{"formula": "AgMoNaO4", "sg": "Imma", "case": "(100) slab", "xc": "r²SCAN", "γ_surf [J m-2]": 0.46}
{"formula": "Bi3Ir3O11", "sg": "Pn-3", "case": "(111) surface", "xc": "r²SCAN", "vacuum work function [eV]": 5.37}
{"formula": "Ca4PtO6", "sg": "R-3c", "xc": "HSE06", "computed smallest direct band-gap energy E_g,dir [eV]": 4.20}
{"formula": "KMg4SbTe3", "sg": "P-3m1", "xc": "optB86b-vdW", "magnetic moment per atom [μ_B/atom]": 0.00}
{"formula": "FeMn2SiZr2", "sg": "Cmcm", "xc": "r²SCAN", "computed energy band gap [eV]": 0.00}
{"formula": "W5Si3", "sg": "P4/nmm", "xc": "r²SCAN", "crystallographic density D_x [g/cm³]": 14.39, "E_compound − E_competing phases [meV per atom]": 6, "cohesive energy of the solid [eV per atom]": 6.90, "density of states at the Fermi level [per eV per atom]": 0.27, "experimental value": "W5Si3 (I4/mcm): density = 14.4 g/cm³ (298 K)"}
{"formula": "CdMg3S4", "sg": "Pmn21", "xc": "HSE06", "computed energy band gap [eV]": 3.93}
{"formula": "Mg2O4Pb", "sg": "Imma", "xc": "HSE06", "computed energy band gap [eV]": 2.54}
{"formula": "Cs2Ca6Au2PbSb3", "sg": "P4mm", "xc": "r2SCAN+rVV10", "magnetic moment per atom [μ_B/atom]": 0.00}
{"formula": "CuMg4Zn12Be2AlTe20", "sg": "I-4", "case": "Li on Zn's site", "xc": "the study of a defect (r2SCAN, against HSE06's band edges, with one trapped carrier's self-interaction removed)", "energy of formation of the defect with the Fermi energy at the gap centre, in the growth limit that favours it [eV]": -0.16}
{"formula": "Ti3S", "sg": "Cmcm", "xc": "r²SCAN", "elongation of the Wulff polyhedron": 1.02, "flatness of the equilibrium crystal shape": 1.13, "area fraction of the dominant facet family in the Wulff shape [%]": 20, "area-weighted mean surface energy from the Wulff construction [J m-2]": 1.91, "formation energy of a 5 nm nanoparticle [eV per atom]": -0.697, "equilibrium morphology sphericity": 0.96}
{"formula": "GdCuGe24Si32BP5", "sg": "P1", "xc": "r²SCAN", "remark": "the magnetic order is undecided", "magnetic moment per atom [μ_B/atom]": 0.11}
{"formula": "B3Ir4", "sg": "Immm", "xc": "r²SCAN", "crystallographic density D_x [g/cm³]": 16.18, "E_compound − E_competing phases [meV per atom]": 269, "cohesive energy of the solid [eV per atom]": 6.71, "density of states at the Fermi level [per eV per atom]": 0.46}
{"formula": "As7Ca2Li3Rh9", "sg": "P-6", "xc": "r2SCAN+rVV10", "volume per atom [Å³ per atom]": 15.8}
{"formula": "AuO4V", "sg": "P21/m", "case": "(001) slab", "xc": "HSE06, as a correction to r2SCAN+rVV10", "HSE06 ionisation potential (IP) [eV]": 9.44, "hybrid-functional (HSE06) electron affinity at the most stable facet [eV]": 7.09}
{"formula": "Al6Be2O18RbScV2", "sg": "R-3m", "case": "compare: mixture", "xc": "LDA", "computed E_g (LDA) [eV]": 2.69}
{"formula": "Cu3Sb2Te3", "sg": "Pmmn", "case": "(310) slab", "xc": "r²SCAN", "γ_surf [J m-2]": 0.35}
{"formula": "Na2Se2Sn", "sg": "P2/c", "case": "(100) slab", "xc": "r²SCAN", "γ_surf [J m-2]": 0.15}
{"formula": "olivine-type Ca2Se4Si", "xc": "r²SCAN", "crystallographic density D_x [g/cm³]": 3.55, "E_compound − E_competing phases [meV per atom]": -1, "cohesive energy of the solid [eV per atom]": 4.26}
{"formula": "TaNbS6", "sg": "P-1", "xc": "r2SCAN+rVV10", "shear modulus G [GPa]": 29, "tensile modulus [GPa]": 73}
{"formula": "Os2As3Se", "sg": "C2/m", "case": "(110) surface", "xc": "r2SCAN+rVV10", "vacuum work function [eV]": 5.18}
{"formula": "NbOs2Ta2", "sg": "I4/mmm", "xc": "r²SCAN", "compression modulus [GPa]": 266}
{"formula": "NaO2Sc2Sn", "sg": "P-3m1", "xc": "r²SCAN", "crystallographic density D_x [g/cm³]": 4.73, "cohesive energy of the solid [eV per atom]": 5.15, "density of states at the Fermi level [per eV per atom]": 0.392}
{"formula": "Fe6Ga", "sg": "R-3m", "xc": "r²SCAN", "magnetic moment per atom [μ_B/atom]": 2.17}